Computed values

According to r²SCAN, LaMg2 (P63/mmc, #194) has a total magnetic moment per atom of 0.00 μB per atom.